lanthanum yttrium niobium oxide (LaYNb2O8) (space group #5), neutral interstitial Cu atom, 24-atom cell, from the pure elements; DFT-PBE; formation enthalpy 3.95 eV
rutile SnO2, neutral vacancy on the Sn sublattice, 24-atom cell, Sn-rich; DFT-PBEsol; formation enthalpy 12.56 eV
CsSb2S4 (space group #2), neutral vacancy on the Sb sublattice (site 2 of 2), 28-atom cell, from the pure elements; MACE-MPA-0 (machine-learned potential); formation enthalpy 2.35 eV
GeSi2O6 (space group #5), neutral Si-on-Ge antisite, 36-atom cell, from the pure elements; SCAN (remark: doubtful: it includes the strain energy of another functional's geometry); formation enthalpy -4.07 eV
MoGeSi (space group #107), neutral Mo-on-Si antisite, 27-atom cell, from the pure elements; PET-MAD-S 1.6 (machine-learned potential); formation enthalpy 2.38 eV
hafnium tantalum silicide (Hf3TaSi8) (space group #21), neutral Ta-on-Hf antisite (next to 4 Hf and 10 Si), 24-atom cell, from the pure elements; DFT-PBE; formation enthalpy 0.26 eV
CuRh2N2Cl2 (space group #160), neutral Rh-on-Cu antisite (3-fold site), 28-atom cell, from the pure elements; AM05 (remark: doubtful: it includes the strain energy of another functional's geometry); formation enthalpy 0.34 eV
SrSi2 (space group R-3m), neutral Si vacancy, 36-atom cell, Si-rich; DFT-PBEsol; formation enthalpy 2.58 eV
beta-Si3N4 (space group #176), neutral vacancy on the N sublattice (site 2 of 2), 28-atom cell, N-rich; DFT-PBEsol; formation enthalpy 5.55 eV
titanium aluminum carbide (TiAlC2) (space group #166), neutral Ti-on-Al antisite, 28-atom cell, from the pure elements; PET-OMat-S (machine-learned potential); formation enthalpy -2.82 eV
indium gallium aluminum nitride (In4Ga3AlN8) (space group #81), neutral vacancy on the N sublattice (next to 1 Ga and 3 In), 32-atom cell, from the pure elements; SevenNet-l3i5 (machine-learned potential); formation enthalpy 2.10 eV
In5P2As3 (space group #44), neutral vacancy on the In sublattice (next to 4 As), 30-atom cell, from the pure elements; r2SCAN+rVV10 (remark: doubtful: it includes the strain energy of another functional's geometry); formation enthalpy 4.37 eV
orthorhombic As, neutral As self-interstitial, 24-atom cell, from the pure elements; DFT-r2SCAN (remark: doubtful: it includes the strain energy of another functional's geometry); formation enthalpy 3.23 eV
magnesium aluminum boride (MgAl3B8) (space group #47), neutral vacancy on the Al sublattice (site 2 of 2), 48-atom cell, from the pure elements; PET-OMat-S (machine-learned potential); formation enthalpy 0.49 eV
magnesium zinc oxide (Mg2ZnO3) (space group #164), neutral vacancy on the Mg sublattice (site 1 of 3), 48-atom cell, from the pure elements; r2SCAN+D3(BJ) (remark: doubtful: it includes the strain energy of another functional's geometry); formation enthalpy 9.22 eV
cadmium zinc oxide (CdZnO2) (space group #8), neutral Cd-on-Zn antisite (site 2 of 3), 36-atom cell, from the pure elements; SevenNet-0 (machine-learned potential); formation enthalpy 0.92 eV
B3P2Sb (space group #156), neutral Sb self-interstitial, 24-atom cell, from the pure elements; rSCAN (remark: doubtful: it includes the strain energy of another functional's geometry); formation enthalpy 7.71 eV
K3TaSb2O9 (space group P-3m1), neutral O vacancy (next to 1 Sb and 1 Ta), 30-atom cell, from the pure elements; DFT-PBEsol (remark: doubtful: it includes the strain energy of another functional's geometry); formation enthalpy 3.50 eV
IrPt3Si4 (space group Pm), neutral Ir vacancy, 32-atom cell, from the pure elements; DFT-r2SCAN; formation enthalpy 2.12 eV
rocksalt PbS, neutral vacancy on the S sublattice, 32-atom cell, Pb-rich; DFT-PBEsol; formation enthalpy 0.97 eV
strontium iron arsenide (SrFe2As2) (space group #139), neutral vacancy on the Sr sublattice, 25-atom cell, from the pure elements; PET-OMat-S (machine-learned potential); formation enthalpy 2.47 eV
Na4MnN2S (space group #123), neutral S-on-N antisite, 32-atom cell, from the pure elements; DFT-PBEsol; formation enthalpy -0.93 eV
MoRuN2 (space group P63/mmc), neutral N vacancy, 32-atom cell, from the pure elements; DFT-PBEsol; formation enthalpy 0.15 eV
indium gallium sulfide (InGaS2) (space group #187), neutral vacancy on the Ga sublattice, 32-atom cell, from the pure elements; DFT (LDA) (remark: doubtful: it includes the strain energy of another functional's geometry); formation enthalpy 3.28 eV
CdMgSSe (space group R3m), neutral S vacancy, 28-atom cell, from the pure elements; PET-OMAD-S (machine-learned potential); formation enthalpy 3.05 eV
tantalum tin selenide (TaSnSe4) (space group #164), neutral vacancy on the Sn sublattice, 24-atom cell, from the pure elements; PET-OMAD-S (machine-learned potential) (remark: doubtful: it includes the strain energy of another functional's geometry); formation enthalpy 3.83 eV
tin iridium oxide (SnIrO4) (space group #109), neutral Sn-on-Ir antisite, 24-atom cell, from the pure elements; MACE-MPA-0 (machine-learned potential); formation enthalpy -2.68 eV
Hf3TiC2N2 (space group #99), neutral C-on-N antisite (next to 5 Hf and 1 Ti), 32-atom cell, from the pure elements; PW91 (remark: doubtful: it includes the strain energy of another functional's geometry); formation enthalpy 1.58 eV
silver cobalt oxide (AgCoO2) (space group #166), neutral vacancy on the O sublattice, 28-atom cell, from the pure elements; DFT-r2SCAN (remark: doubtful: it includes the strain energy of another functional's geometry); formation enthalpy 3.62 eV
indium gallium arsenide (InGaAs2) (space group #156), neutral vacancy on the Ga sublattice, 36-atom cell, from the pure elements; DFT-PBE; formation enthalpy 3.01 eV
GeSi3O8 (space group #10), neutral vacancy on the Ge sublattice, 48-atom cell, from the pure elements; DFT-PBEsol; formation enthalpy 10.95 eV
In4Te2SeS (space group #156), neutral vacancy on the Te sublattice (site 2 of 2), 32-atom cell, from the pure elements; PBE+D3(BJ) (remark: doubtful); formation enthalpy 1.65 eV